DFT results

A surface Hf atom (bonded to 6 O, and to I of the adsorbate; 1.9 Å below the adsorbate-free surface's top heavy atom; one of 2 alike) beside the adsorbed product of the step O-H* + HfI4 → O-HfI3* + HI on hydroxylated m-HfO<sub>2</sub>(-111) with terminal and bridging OH coverages of 2.3 and 2.3 nm⁻² (coverage 0.76 per nm²) was studied in r2SCAN ΔSCF on r2SCAN+rVV10 geometries (remark: its lab check passed, but had no case like this; the product may have lower forms; less sure for a transition metal in a compound), where its core-level Hf 4f7/2 binding-energy shift (relative to the substrate's own line) equals 0.03 eV, its initial-state part of the Hf 4f7/2 shift (relative to the substrate's own line) equals 0.09 eV and its final-state (screening) part of the Hf 4f7/2 shift (relative to the substrate's own line) equals -0.06 eV.